DFT results

Calculations on the fourth transition state in the aqueous cleavage of the Zr-O bond of Zr(OSiH3)2(OH)-OSiH3 (a cluster model of a silicate of Zr) by HF2⁻ (3 further explicit waters, etchant at 1 mol/L, a path on which the metal first binds the new group; at this point: Zr-O breaks) with B3LYP-D4/C-PCM yield a Zr–O(leaving group) distance of 3.296 Å and a modulus of the imaginary frequency ωi of 82 cm^-1.
With B3LYP-D4/C-PCM, we obtain for TS1 for Zr-O cleavage of Zr(OH)3-OZr(OH)3 (ZrO2 cluster model) by aqueous F⁻ (4 further explicit waters, etchant at 1 mol/L, a path on which the metal first binds the new group; at this point: Zr-F forms) a Zr–O(leaving group) distance of 2.155 Å, a modulus of the imaginary frequency ωi of 75 cm^-1, a Zr-F distance (forming bond) of 2.825 Å and an attack angle relative to the bond to the leaving group of 76 deg.
Calculations on the third intermediate in the aqueous cleavage of the Zr-O bond of Zr(OSiH3)2(OH)-OSiH3 (a cluster model of a silicate of Zr) by HF with H3O⁺ (3 further explicit waters, etchant at 1 mol/L, its parts already together, a path on which the metal first binds the new group; at this point: with the bond whole and a new group other than water on the metal) with B3LYP-D4/C-PCM yield a Zr–O(leaving group) distance of 2.265 Å, a d(Zr–F) of the new bond of 1.975 Å and an angle subtended at the central atom by the added group and the leaving group of 167 deg.
Calculations on the first transition state in the aqueous cleavage of the Zr-O bond of Zr(OH)3-OZr(OH)3 (a cluster model of ZrO2) by HF (no further explicit waters, etchant at 1 mol/L, a path on which the metal first binds the new group; at this point: Zr-F forms and H transfer) with B3LYP-D4/C-PCM yield a Zr–O(leaving group) distance of 1.983 Å, a modulus of the imaginary frequency ωi of 74 cm^-1, a Zr-F distance (forming bond) of 3.141 Å and an attack angle relative to the bond to the leaving group of 82 deg.
With B3LYP-D4/C-PCM, we obtain for the second intermediate formed when F⁻ cleaves the Zr-O bond of Zr(OH)3-OZr(OH)3 (cluster model of ZrO2) in water (2 further explicit waters, etchant at 1 mol/L, a path on which the metal first binds the new group; at this point: with the bond whole and a new group other than water on the metal) a Zr–O(leaving group) distance of 2.186 Å, a d(Zr–F) of the new bond of 2.041 Å and an angle subtended at the central atom by the added group and the leaving group of 84 deg.